Eu-Mg-Bi compound EuMg2Bi2 (P-3m1), under biaxial strain of +2.4% in the (0001) plane, other dimensions fixed
functional: MACE-MPA-0 (machine-learned potential)
strain energy: 9.503 meV atom⁻¹
average in-plane stress (σxx + σyy)/2 (tensile > 0): 1.881 GPa

SrTaSbO6 (F-43m)
functional: GGA-PBEsol
static relative permittivity: 24

Zr2NbC3 (zirconium niobium carbide) (P-3m1)
functional: MACE-MPA-0 (machine-learned potential)
heat of formation: -0.8 eV per atom

Sc5In2N7 (scandium indium nitride) (C2/m), under biaxial strain of -1.5% in the (001) plane
functional: r²SCAN
cell length a: 13.85 Å
cell parameter along the b axis: 3.183 Å
cell parameter along the c axis: 7.892 Å
calculated density: 5.665 g/cm^3
average distance from each atom to its closest neighbor: 2.228 Å
smallest first-neighbour distance of nitrogen: 2.217 Å

Fe-Co-Cu compound Fe2CoCu (P2/m), under biaxial strain of +3.6% in the (001) plane
functional: LDA (VWN)
calculated Eg: 0.0 eV

W2S3Se (P-3m1)
functional: HSE06@PBE
calculated Eg: 1.1 eV

ordered Mg0.75Hg0.25O (P2/m)
functional: SevenNet-0 (machine-learned potential)
Voigt–Reuss–Hill shear modulus: 45.83 GPa
isotropic Young's modulus in the Voigt–Reuss–Hill (VRH) scheme: 124.5 GPa
ν_VRH: 0.358
polycrystalline longitudinal elastic wave velocity vl: 5.741 km s⁻¹
S-wave velocity of the polycrystalline material: 2.699 km s⁻¹
ΘD (elastic): 405.0 K

CdSn5O6 (Cm), +1.5% uniaxial strain along [100], other dimensions held
functional: HSE06+D3(BJ)
calculated Eg: 0.9 eV

Ga5InN6 (P3m1)
functional: r²SCAN
direction-averaged hole mass mh (harmonic mean): 0.540 mₑ

Ga6AlSb7 (gallium aluminum antimonide) (Imm2), under biaxial strain of +1% in the (001) plane
functional: r²SCAN
cell length a: 4.391 Å
cell parameter along the b axis: 30.70 Å
cell parameter along the c axis: 6.080 Å
calculated density: 5.257 g/cm^3
average distance from each atom to its closest neighbor: 2.667 Å
smallest first-neighbour distance of antimony: 2.664 Å

1T-TiSe2, under biaxial strain of -1.2% in the (0001) plane
functional: PBE+D3(BJ)
cell length a: 3.440 Å
cell parameter along the c axis: 5.894 Å
calculated density: 5.657 g/cm^3
average distance from each atom to its closest neighbor: 2.533 Å
smallest first-neighbour distance of titanium: 2.533 Å
d_max from Ti to its first coordination shell: 2.533 Å
observed: unstrained TiSe2 (P-3m1): a = 3.528, c = 6.003 Å; unstrained TiSe2 (hexagonal, P-3m1): density = 5.26 g/cm³

Fe5CoB6 (iron cobalt boride) (Amm2)
functional: PET-OMat-S (machine-learned potential)
bulk modulus B0: 256 GPa

Cs2Zn3ZrF12 (cesium zinc zirconium fluoride) (R-3m), under biaxial strain of +3.6% in the (0001) plane
functional: DFT-LDA
calculated Eg: 3.7 eV

KSrFe4As4 (potassium strontium iron arsenide) (C2/m), +0.5% [001] uniaxial strain
functional: GGA-PBE
volume per atom: 19 Å^3/atom

ZnHg2STe2 (P3m1)
functional: GGA-PBEsol
heat of formation: -0.2 eV per atom

K2SeBr6 (Fm-3m), +2% uniaxial strain along [110], other dimensions held
functional: DFT-LDA
remark: doubtful
direction-averaged hole mass mh (harmonic mean): 0.842 mₑ

W2MoS5Se (Cm)
functional: PET-MAD-S 1.6+D3(BJ) (machine-learned potential)
remark: without LO-TO splitting
highest optical phonon frequency at Γ: 428 cm^-1

ordered Ge0.5Si0.5S2 (I-4)
functional: RPBE
CBM effective mass: 1.61 mₑ

LiCuO (lithium copper oxide) (I4/mmm), shear strain of +3.38% between the [110] and [001] directions
functional: GLLB-SC
CBM effective mass: 0.77 mₑ

HfTaS2Te2, sheet, +1% in-plane biaxial strain
functional: r2SCAN+rVV10
calculated Eg: 0.0 eV

Pt-Ag-Cu-Co compound PtAgCuCo (Pmmm)
functional: GGA-PBE
volume per atom: 14 Å^3/atom

Pb3As2O8 (C2), keeping the Pb3V2O8 lattice
functional: HSE
calculated direct gap Eg,dir: 4.747 eV

TaW5N6 (Pm)
functional: PET-OMat-S (machine-learned potential)
volume per atom: 10 Å^3/atom

TiWO5 (titanium tungsten oxide) (Pmn21), under biaxial strain of +1% in the (001) plane, other dimensions fixed
functional: DFT-LDA
calculated Eg: 1.2 eV

La2ZrTiO7 (lanthanum zirconium titanium oxide) (Cmc21), -2% [100] uniaxial strain
functional: GGA-PBEsol
strain energy: 2.500 meV atom⁻¹
uniaxial tensile stress (negative in compression): -2.272 GPa

ordered Sn0.125Si0.875 (Amm2), under biaxial strain of +2% in the (001) plane
functional: DFT-LDA
remark: doubtful: the gap is so narrow that the bands may be crossed or inverted
calculated direct gap Eg,dir: 0.268 eV

TaMoS3Te (P3m1)
functional: rev-vdW-DF2
electronic density of states near the Fermi level (within about 0.2 eV): 0.745 states/eV per atom

Lu-Ag compound LuAg2 (I4/mmm)
functional: GGA-PBEsol
volume per atom: 20 Å^3/atom

CrNbSe4 (chromium niobium selenide) (Cmmm)
functional: r²SCAN
remark: doubtful: it includes the strain energy of another functional's geometry
heat of formation: -0.7 eV per atom

NbW3S5Se3 (Pm), under biaxial strain of +2.25% in the (001) plane
functional: PBE+D3(BJ)
cell length a: 5.726 Å
cell parameter along the b axis: 3.307 Å
cell parameter along the c axis: 12.21 Å
calculated density: 7.483 g/cm^3
average distance from each atom to its closest neighbor: 2.462 Å
smallest first-neighbour distance of niobium: 2.452 Å

Ta3WC4 (P-1), C2/m order with 42% unlike pairs
functional: DFT-LDA
cell length a: 3.098 Å
cell parameter along the b axis: 5.362 Å
cell parameter along the c axis: 5.380 Å
calculated density: 15.27 g/cm^3
average distance from each atom to its closest neighbor: 2.179 Å

Mn2Al4O9 (Pbam)
functional: PBE+U
heat of formation: -2.8 eV per atom